| Compound | System | Functional | Remark | r(N-C) [Å] | r(N-Si) [Å] | Δz above the uppermost heavy atom of the adsorbate-free surface [Å] |
|---|---|---|---|---|---|---|
| Ir(111)-(2×2) with 0.25 ML of O in fcc sites | N atom (in C4H12N2Si; bonded to 2 C and Si) of reacted SiH2(NMe2)2 (split into C4H12N2Si (on Ir and O), H (on O) and H (on Ir)), surface coverage 0.98 nm⁻² | r2SCAN+rVV10 | other products may be lower | 1.45 | 1.71 | 2.4 |